compound; symmetry; method; remark; Pugh's ratio B/G; longitudinal wave speed cL [km s⁻¹]; S-wave velocity VS [km s⁻¹]; average speed of sound [km s⁻¹]; θD [K]; minimum lattice thermal conductivity [W m⁻¹ K⁻¹]
YSc₅N₆; C2/m, #12; r2SCAN meta-GGA; -; 1.30; 9.44; 5.82; 6.42; 837; 2.2
Ca₂Mn₃CuGe₄; P4̄m2, #115; r2SCAN meta-GGA; metallic, and in good metals electrons carry most of the heat; 1.50; 5.04; 3.00; 3.32; 373; 0.88